Task: estimate the r2SCAN on HSE06 geometries result for a vacancy–B defect pair (V_Si–B_Si) in 3C-SiC (F-43m) (3C polytype, charge -1, spin 1, about Cs symmetry, nucleus: C with 1 B at 1.79 Å and 3 Si at 1.88 Å, 6.25 Å from the atom with the most spin) (remark: the ground state is unsure; may be spin-contaminated; in a test radical the isotropic part was over 25% off the all-electron value).
Answer: carbon-13 contact hyperfine coupling -17.2 MHz and dipolar part of the ¹³C hyperfine interaction, (A∥ − A_iso)/2 -1.40 MHz

Q: What does PBEsol on HSE06 geometries give for a Sn–N defect pair (Sn_C–N_C) in cubic diamond (C) (charge 0, spin 1/2, about Cs symmetry, nucleus: C with 4 C at 1.53 to 1.55 Å, 2.34 Å from the atom with the most spin, mean of 2 alike)?
A: The carbon-13 contact hyperfine coupling is 38.7 MHz, the dipolar part of the ¹³C hyperfine interaction, (A∥ − A_iso)/2 is 3.36 MHz and the Voronoi atomic spin population ρ is 0.033 electrons.